Compound	Space group	System	Theory	Remark	Calculated E_g [eV]
ScCrTeO6	P321, No. 150	-	r²SCAN	-	2.34
Cs4Sm4Si4OS15	P1	no spin	r2SCAN+rVV10	4f levels left out	3.05
CaNb8O14	Pbam, No. 55	-	r²SCAN	-	0.46
TiMoS3	P21/m	-	HSE06	-	0.00
Ti3RhN	Cmcm, No. 63	-	r²SCAN	-	0.00
Hg7Zn24GeSe32	Cm, No. 8	-	HSE06	-	1.12
KY2CuS4	Cmcm	-	r2SCAN+rVV10	-	1.15
La2Pd2O7	Fd-3m, No. 227	-	HSE06	-	2.06
LaBiV2O8	I-4m2, No. 119	-	HSE06	-	4.57
CaSiO3	Imma, No. 74	-	HSE06	-	6.04
NdNi2Ge2	I4/mmm, No. 139	-	r²SCAN	4f levels left out	0.00
USbSe4	P2_1/m, No. 11	-	r2SCAN+rVV10	-	0.00
Zr5Sn2C3	R-3m	-	r²SCAN	-	0.00
Al5Sb3Te3	Cm, No. 8	-	HSE06	-	1.24
Lu2CoGa3	P-3m1, No. 164	-	r²SCAN	-	0.00
ordered Cd0.5Zn0.5Te	I-42d, No. 122	-	r2SCANh	-	1.94